Computed values

Mg2SO (space group No. 123), -0.5% biaxial strain in the (001) plane / PET-MAD-S 1.6+D3(BJ) (machine-learned potential) / average volume per atom: 13.5 Å^3/atom
Cu2SnS3 (space group No. 9), +1% biaxial strain in the (001) plane / PET-OMat-S (machine-learned potential) / strain energy: 1.505 meV per atom / mean in-plane stress σ_∥ (positive = tensile): 1.169 GPa